Task: estimate the r²SCAN result for a Zn atom (bonded to 4 O; 2.57 Å from the defect) at interstitial H (charge +1; as a hydroxyl; nearest metals Zn at 2.4 Å, Zn at 2.4 Å, Zn at 2.5 Å, Zn at 2.6 Å and In at 2.6 Å) in amorphous In-Zn oxide (In:Zn = 1:2) (remark: not checked against measurements; a learned potential made the glass; without the cell's charged background, about 0.2 eV higher per unit of positive charge; with the core hole its sign may differ).
Answer: initial-state Zn 1s binding energy relative to the average for zinc in the defect-free film 0.31 eV and Zn 1s binding energy shift in the initial-state approximation, relative to the same atom without the defect 0.14 eV

Q: What does r²SCAN give for a Zn atom (bonded to 4 O; 2.91 Å from the defect) at interstitial H (charge -1; as H on metal; nearest metals In at 1.8 Å, Zn at 2.7 Å, In at 2.8 Å, Zn at 2.9 Å and Zn at 2.9 Å) in non-crystalline In-Zn oxide of metal composition In:Zn = 1:5 (remark: not checked against measurements; a learned potential made the glass; usually not the lowest form at this charge; includes a lasting rearrangement of the glass; without the cell's charged background, about 0.2 eV higher per unit of positive charge; with the core hole its sign may differ)?
A: The initial-state Zn 1s binding energy relative to the average for zinc in the defect-free film is -0.09 eV and the Zn 1s binding energy shift in the initial-state approximation, relative to the same atom without the defect is -0.06 eV.

Task: estimate the r²SCAN result for a Zn atom (neighbours O at 1.90, 1.92, 1.92 and 2.03 Å; nearest metal Zn at 2.88 Å; 2.3 Å from the defect) at interstitial H (charge +1; as a hydroxyl; nearest metals Zn at 2.3 Å, Zn at 2.3 Å, Zn at 2.4 Å, Zn at 2.6 Å and Zn at 2.9 Å) in non-crystalline Ga-Zn oxide of metal composition Ga:Zn = 1:5 (remark: not checked against measurements; a learned potential made the glass; without the cell's charged background, about 0.2 eV higher per unit of positive charge; with the core hole its sign may differ).
Answer: initial-state Zn 1s binding energy relative to the average for zinc in the defect-free film -0.16 eV and Zn 1s binding energy shift in the initial-state approximation, relative to the same atom without the defect 0.40 eV

Task: estimate the r²SCAN result for a Zn atom (bonded to 4 O; 3.64 Å from the defect) at an O vacancy holding one H (charge -1; as H on metal; the missing O was bonded to 2 In and 2 Zn; nearest metals Zn at 1.7 Å, In at 1.8 Å, Zn at 2.0 Å, In at 2.4 Å and In at 3.5 Å) in non-crystalline In–Ga–Zn oxide with [In]:[Ga]:[Zn] = 2:1:3 (remark: not checked against measurements; a learned potential made the glass; it may ionize in a larger cell; metals trap two of the electrons, and in HSE06 such forms are almost never as stable as charge +1; without the cell's charged background, about 0.2 eV higher per unit of positive charge; with the core hole its sign may differ).
Answer: initial-state Zn 1s binding energy relative to the average for zinc in the defect-free film -0.07 eV and Zn 1s binding energy shift in the initial-state approximation, relative to the same atom without the defect -0.13 eV

Q: What does r²SCAN give for a Zn atom (bonded to 4 O; 4.00 Å from the defect) at an O vacancy (charge 0; the missing O was bonded to 4 Zn; nearest metals Zn at 1.5 Å, Zn at 1.6 Å, Zn at 1.7 Å, Zn at 2.9 Å and Zn at 3.2 Å) in non-crystalline In–Ga–Zn oxide with [In]:[Ga]:[Zn] = 5:1:6 (remark: not checked against measurements; a learned potential made the glass; with the core hole its sign may differ)?
A: The initial-state Zn 1s binding energy relative to the average for zinc in the defect-free film is 0.26 eV and the Zn 1s binding energy shift in the initial-state approximation, relative to the same atom without the defect is 0.11 eV.

Task: estimate the r²SCAN result for a Zn atom (bonded to 3 O and 1 H; to 3 O without the defect; 1.79 Å from the defect) at an O vacancy with one H 2.9 Å away (charge -1; as H on metal; the missing O was bonded to 1 Ga and 3 Zn; the metals nearest to the vacant site are Zn at 1.7 Å, Ga at 1.7 Å, Zn at 1.7 Å, Zn at 2.6 Å and Zn at 2.9 Å) in amorphous In-Ga-Zn oxide (In:Ga:Zn = 1:3:6) (remark: not checked against measurements; a learned potential made the glass; metals trap two of the electrons, and in HSE06 such forms are almost never as stable as charge +1; without the cell's charged background, about 0.2 eV higher per unit of positive charge; with the core hole its sign may differ).
Answer: initial-state Zn 1s binding energy relative to the average for zinc in the defect-free film 0.18 eV and Zn 1s binding energy shift in the initial-state approximation, relative to the same atom without the defect -0.65 eV

Task: estimate the r²SCAN result for a Zn atom (bonded to 3 O; to 4 O without the defect; 1.71 Å from the defect) at an O vacancy (charge 0; the missing O was bonded to 1 Ga and 3 Zn; nearest metals Zn at 1.6 Å, Zn at 1.7 Å, Ga at 1.8 Å, Zn at 2.3 Å and Zn at 3.5 Å) in amorphous Ga-Zn oxide (Ga:Zn = 1:2) (remark: not checked against measurements; a learned potential made the glass; with the core hole its sign may differ).
Answer: initial-state Zn 1s binding energy relative to the average for zinc in the defect-free film 0.56 eV and Zn 1s binding energy shift in the initial-state approximation, relative to the same atom without the defect 0.33 eV

Q: What does r²SCAN give for a Zn atom (bonded to 4 O; 2.39 Å from the defect) at an O vacancy holding two H (charge +2; as one H on metal and a hydroxyl; the missing O was bonded to 1 In, 1 Ga and 1 Zn; nearest metals Ga at 1.7 Å, In at 2.3 Å, Zn at 2.4 Å, In at 3.3 Å and Zn at 3.4 Å) in amorphous In-Ga-Zn oxide (In:Ga:Zn = 2:1:2) (remark: not checked against measurements; a learned potential made the glass; without the cell's charged background, about 0.2 eV higher per unit of positive charge; with the core hole its sign may differ)?
A: The initial-state Zn 1s binding energy relative to the average for zinc in the defect-free film is -0.22 eV and the Zn 1s binding energy shift in the initial-state approximation, relative to the same atom without the defect is -0.11 eV.